Simulation summary

With r2SCAN, we obtain for zinc silicon arsenide (ZnSiAs₂) (space group R3m) an interband ε2 (0.5 eV) of 6.3, an interband ε2 (0.75 eV) of 2.5, an interband ε2 (1 eV) of 4.4, an interband ε2 (1.25 eV) of 4.0, an interband ε2 (1.5 eV) of 3.1 and an interband ε2 (2 eV) of 3.9.
Calculations on Ti₂TaIn (space group P4/mmm) with r2SCAN yield a mean Bader basin volume (Ti) of 12.6 Å³, a mean Bader basin volume (Ta) of 23.4 Å³ and a mean Bader basin volume (In) of 25.0 Å³.